Simulation summary

We ran r2SCAN on one extra Sn atom in carbon-doped silicon oxide (SiCOH) with a 1:3 methyl-to-Si ratio (net charge +1, mean of per-cell minimum-energy sites) (remark: this method missed its lab check; the glass is a bond-switching model) and found that its distance from Sn to its nearest atom is 2.40 Å.

We ran r2SCAN on an excess Sn atom in non-crystalline Si2N2O (net charge 0, mean of per-cell minimum-energy sites) (remark: this method missed its lab check; a learned potential made the glass; the guest binds to a flaw of the glass in some cells) and found that its distance from Sn to its nearest atom is 2.18 Å.

We ran r2SCAN on an extra Sn atom in amorphous HfO2 (charge +4, mean over cells' lowest sites) (remark: this method missed its lab check; a learned potential made the glass) and found that its distance from Sn to its nearest atom is 1.99 Å.